DFT results

1. Na2Ag2Br3I (space group P4/mmm): PBE0 Hill-averaged shear modulus GH 10.71 GPa, E_Hill 28.39 GPa, frequency of the highest optical mode at Γ in the computed cell 187.5 cm-1, isotropic Poisson ratio (VRH) 0.325, longitudinal acoustic velocity (polycrystalline average) 2.931 km/s, transverse sound velocity vt of the polycrystalline aggregate 1.493 km/s
2. SrAg3Ga (space group I4mm): PET-OMat-S (machine-learned potential) Hill-averaged shear modulus GH 10.54 GPa, E_Hill 29.67 GPa, elastic tensor component C11 79.10 GPa, elastic tensor component C12 28.24 GPa, elastic tensor component C13 51.09 GPa, elastic tensor component C33 61.81 GPa
3. YTlSnI6 (space group P312): PET-OMat-S (machine-learned potential) Hill-averaged shear modulus GH 4.34 GPa, E_Hill 11.46 GPa, elastic tensor component C11 20.61 GPa, elastic tensor component C12 11.17 GPa, elastic tensor component C13 7.02 GPa, elastic tensor component C33 11.42 GPa
4. Ga2Al5Sb7 (space group R3m): PET-OMat-S+D3(BJ) (machine-learned potential) Hill-averaged shear modulus GH 28.37 GPa, E_Hill 72.06 GPa, elastic tensor component C11 95.77 GPa, elastic tensor component C12 33.56 GPa, elastic tensor component C13 27.22 GPa, elastic tensor component C33 102.2 GPa
5. VMoSi4 (space group C2/m): PET-OMat-S (machine-learned potential) Hill-averaged shear modulus GH 144.5 GPa, E_Hill 344.2 GPa, isotropic Poisson ratio (VRH) 0.191, longitudinal acoustic velocity (polycrystalline average) 8.354 km/s, transverse sound velocity vt of the polycrystalline aggregate 5.162 km/s, Debye characteristic temperature from elastic data 716.7 K
6. BaAg2AlSn (space group Imm2): PET-OMat-S (machine-learned potential) Hill-averaged shear modulus GH 15.37 GPa, E_Hill 41.38 GPa, isotropic Poisson ratio (VRH) 0.346, longitudinal acoustic velocity (polycrystalline average) 3.208 km/s, transverse sound velocity vt of the polycrystalline aggregate 1.556 km/s, Debye characteristic temperature from elastic data 175.5 K
7. ZrNbAl (space group P63/mmc): SevenNet-l3i5 (machine-learned potential) Hill-averaged shear modulus GH 17.72 GPa, E_Hill 50.89 GPa, elastic tensor component C11 174.9 GPa, elastic tensor component C12 162.1 GPa, elastic tensor component C13 67.53 GPa, elastic tensor component C33 244.6 GPa
8. Pt5AuIn2 (space group I4/mmm): PET-OMAD-S (machine-learned potential) Hill-averaged shear modulus GH 58.22 GPa, E_Hill 159.0 GPa, elastic tensor component C11 277.8 GPa, elastic tensor component C12 135.6 GPa, elastic tensor component C13 173.0 GPa, elastic tensor component C33 251.3 GPa
9. YInS2 (space group R3m): MACE-MPA-0 (machine-learned potential) Hill-averaged shear modulus GH 16.48 GPa, E_Hill 41.55 GPa, elastic tensor component C11 73.03 GPa, elastic tensor component C12 20.59 GPa, elastic tensor component C13 12.76 GPa, elastic tensor component C33 37.61 GPa
10. NaTl2NbSe4 (space group I-42m): PET-MAD-S 1.6 (machine-learned potential) Hill-averaged shear modulus GH 6.09 GPa, E_Hill 16.62 GPa, elastic tensor component C11 40.41 GPa, elastic tensor component C12 11.42 GPa, elastic tensor component C13 10.74 GPa, elastic tensor component C33 36.22 GPa
11. GaNbO4 (gallium orthoniobate) (space group I-4): DFT-PBEsol Hill-averaged shear modulus GH 16.72 GPa, E_Hill 45.72 GPa, elastic tensor component C44 22.25 GPa, transverse sound velocity vt of the polycrystalline aggregate 2.579 km/s, Debye characteristic temperature from elastic data 296.1 K
12. AgGaSe2O8 (space group C2/m): DFT-PBEsol Hill-averaged shear modulus GH 23.65 GPa, E_Hill 59.96 GPa, isotropic Poisson ratio (VRH) 0.268, longitudinal acoustic velocity (polycrystalline average) 3.959 km/s, transverse sound velocity vt of the polycrystalline aggregate 2.230 km/s